Computed values

Compound  Space group  Case  Method  Difference between the largest and the smallest expansion along the cell's axes, from 300 K to 1600 K, in dynamics under a universal potential [10⁻⁶/K]
rhombohedral Al<sub>4</sub>B<sub>6</sub>O<sub>15</sub>  R3, #146  temperature: 1600  PET-MAD  6.3